DFT results

compound; space group; system; functional; mean outward shift of the defect site's first shell of neighbours [Å]; largest shift of a host atom [Å]
Ba3Ga5; P63/mmc; neutral Ga vacancy (4-fold site), 32-atom cell; r2SCAN; -0.125; 0.262
Ca3Sn intermetallic; P6_3/mmc; neutral V_{Sn}, 24-atom cell; r2SCAN; 0.059; 0.071
Cu6MnWSe8 (copper manganese tungsten selenide); P-4m2; neutral V_{Se} (next to 3 Cu and 1 Mn), 32-atom cell; r2SCAN; 0.454; 0.625
Ti3In intermetallic; Pm-3m; neutral V_{Ti}, 32-atom cell; r2SCAN; -0.002; 0.058
Sc8Bi3AsTe4; R-3m; neutral Bi-on-Te antisite (site 1 of 2), 32-atom cell; r2SCAN; -0.060; 0.060
Sn2SiGe3; I-4m2; neutral V_{Ge} (next to 4 Sn), 30-atom cell; r2SCAN; -0.399; 0.476
In2GaAl5N8 (indium gallium aluminum nitride); Cm; neutral V_{N} (site 3 of 8), 32-atom cell; r2SCAN; -0.031; 0.357
Mn2Cr3AlS8 (manganese chromium aluminum sulfide); R-3m; neutral Al_{Mn}, 28-atom cell; r2SCAN; -0.081; 0.091
Sn3Ge3Se5Te; P1; neutral Sn vacancy (next to 5 Se and 1 Te), 36-atom cell; r2SCAN; 0.069; 0.349
Sr2GeTe4; Ama2; neutral V_{Te} (site 2 of 3), 28-atom cell; HSE06; -0.450; 0.501
Sr3Cu2Zn2As4; P-3m1; neutral As vacancy (4-fold site), 33-atom cell; r2SCAN; -0.186; 0.574
TaLaN2O; Pbcm; neutral V_{La}, 40-atom cell; r2SCAN; 0.210; 0.355
Gd2Si2O7 (gadolinium pyrosilicate); C2/m; neutral V_{O} (site 1 of 3), 33-atom cell; PBEsol; -0.295; 0.295
Sr3Sn4Sb (strontium tin antimonide); I4/mcm; neutral Sb_{Sn}, 32-atom cell; PBEsol; 0.083; 0.126
Ga3AlP2Sb2; Cmm2; neutral Al vacancy, 32-atom cell; r2SCAN; -0.235; 0.480
Nb3Zn intermetallic; Pm-3n; neutral V_{Nb}, 32-atom cell; r2SCAN; -0.009; 0.194